Computed values

## ordered Sn0.25Ge0.75Te0.125S0.125Se0.75 (space group Cm, No. 8)
rVV10 results
mean S–neighbor distance (3 nearest neighbors): 2.504 Å
mean Te–neighbor distance (3 nearest neighbors): 2.828 Å

## niobium tin sulfide (NbSnS<sub>4</sub>) (space group P2/m)
PBE+D3(BJ) results
mean S–neighbor distance (3 nearest neighbors): 2.539 Å